| Formula | Space group | Case | Theory | Remark | Result |
|---|---|---|---|---|---|
| amorphous Al2O3 between Pt(111) electrodes | - | Al atom (bonded to 3 O at 1.75 to 1.80 Å and 2 Pt at 2.55 to 2.73 Å; 2.2 Å into the amorphous Al2O3 from the electrode's outer plane) in a stack | PBEsol ΔSCF on r²SCAN geometries | atoms' shifts narrowly missed their lab check; one small model of the interface; the shift's zero is unsure by a few tenths of an eV; the frozen core made Al's shifts 12% off in test molecules | ΔBE(Al 2p) vs. the mean in amorphous Al2O3 at 3–5.5 Å from the metal -0.55 eV; initial-state Al 2p binding-energy shift, referenced to the average in the a-Al2O3 at 3–5.5 Å from the metal -0.03 eV; ΔBE(Al 2p) from final-state screening (vs. a-Al2O3 average at 3–5.5 Å from the metal) -0.52 eV |
| dissociation of adsorbed IrHF5 into adsorbed IrF5 and H on Ir(111) | - | - | r²SCAN+rVV10//rev-vdW-DF2 | this method puts whole depositions too far uphill | reaction energy relative to isolated adsorbed species, without coadsorbate interactions -0.78 eV |
| amorphous InGaZnO_x (In/Ga/Zn molar ratio 2/1/2) | - | O atom (bonded to 3 In and 1 Ga; 3.12 Å from the defect) at an O vacancy (charge 0; the missing O was bonded to 3 In and 1 Ga; nearest metals Ga at 1.8 Å, In at 2.0 Å, In at 2.4 Å, In at 2.5 Å and Ga at 3.5 Å) | DFT-r2SCAN | not checked against measurements; a learned potential made the glass; with the core hole its sign may differ | O 1s binding energy shift in the initial-state approximation, relative to the O mean in the pristine film 0.31 eV; initial-state O 1s core-level binding energy shift relative to the same atom in the defect-free structure 0.04 eV |
| a-GaZnO (Ga:Zn = 1:2) | - | O atom (bonded to 1 Ga and 3 Zn at 1.87 to 2.11 Å), defect-free, quenched sample 2 | HSE06 on r²SCAN geometries | such values missed their lab check; a learned potential made the glass | ¹⁷O QCC (C_Q) -2.42 MHz |
| Mo(110) (clean) vs. a-SiO2 (4.1 OH nm⁻²) | - | initial uptake of tricarbonyl(cycloheptatriene)molybdenum after the inhibitor aniline (100 Pa; a layer with a one-molecule gap in each cell wherever it stays), precursor at 10 Pa | transition-state theory on r²SCAN+rVV10 (no better than guessing on published processes) | this method missed its lab check on sticking probabilities; first steps on ideal surfaces, not a film's selectivity; one patch of a glass that a learned potential made; the slab has a lower form; this approach missed its lab check on selectivity; uptake on Mo(110) may be too high; uptake on SiO2 may be too low | log10[uptake rate on Mo(110) / uptake rate on SiO2] at 150 °C 6.4 |
| amorphous InGaZnO_x (In/Ga/Zn molar ratio 3/1/1) | - | Ga atom (bonded to 4 O; 3.22 Å from the defect) at an O vacancy holding one H (charge +1; as H on metal; the missing O was bonded to 2 In and 1 Zn; nearest metals In at 1.9 Å, In at 2.2 Å, Zn at 3.0 Å, Ga at 3.2 Å and In at 3.7 Å) | LAK on r²SCAN geometries | such values missed their lab check; a learned potential made the glass; includes a lasting rearrangement of the glass | ⁷¹Ga quadrupolar coupling constant C_Q -18.6 MHz |
| one Al atom filling a single Si vacancy 5.4 Å beneath the Sc-terminated (010) facet of ScSi | - | axes c < a < b | rev-vdW-DF2 | run without spin, though it may be magnetic | vertical position of Al above the clean surface's outermost atoms -5.34 Å; Δr(Al) relative to the lattice site 0.05 Å; closest aluminum–silicon contact distance 2.47 Å; closest aluminum–scandium contact distance 2.80 Å; Bader net atomic charge Q(Al) -0.23 e; maximum relaxation distance of any host atom 0.09 Å |
| Pt | Fm-3m | free-standing 1.36 nm thick (111) film, 6 atomic layers, 300 K, current along [10-1] | RPBE on rescaled PBEsol geometries | not checked against measurements | ballistic conductance per unit width 31.0 G₀/nm; ballistic conductance per unit cross-sectional area 1.73 ×10¹⁵ S/m²; specific ballistic conductance (G/A) divided by its bulk value 0.863; electrical conductivity normalized to the bulk value for the same constant relaxation time 0.748 |
| amorphous InGaZnO4 | - | Zn atom (bonded to 4 O; 3.98 Å from the defect) at interstitial H (charge +1; as a hydroxyl; nearest metals Zn at 2.3 Å, Zn at 2.6 Å, Zn at 2.6 Å, Zn at 2.7 Å and Ga at 2.8 Å) | HSE06 on r²SCAN geometries | such values missed their lab check; a learned potential made the glass | ⁶⁷Zn quadrupole coupling constant (C_Q) 15.9 MHz |
| pair of neutral Br and Nb atoms in vacuum | - | lowest electronic state found, the interaction energy over the bare nuclei's repulsion | scalar-relativistic r²SCAN | not checked against measurements | screening function at r = 0.3 Å 0.131; screening function at r = 0.35 Å 0.102; screening function at r = 0.4 Å 0.0814; screening function at r = 0.45 Å 0.0666; screening function at r = 0.5 Å 0.0538; screening function at r = 0.6 Å 0.0344 |
| β-Si3N4(0001) with 6.0 × 10¹⁴ NH2/cm² and 6.0 × 10¹⁴ NH/cm² | - | etch step (*N)2(*NH)SiCl + HF(g) + H2O(g) → (*N)2(*NH)SiF + HCl(g) + H2O(g) (HF replacing Cl, with H2O as the proton's relay), 1.50 nm² cell | r²SCAN+rVV10 | - | Si–F distance of the newly created bond at the product geometry 1.62 Å |
| α-GeSe | - | Ga on the Ge site (GaGe) | r²SCAN+rVV10 with HSE06 band edges | this method missed its lab check | most positive stable charge state 1 e; minimum stable charge q_min -1 e |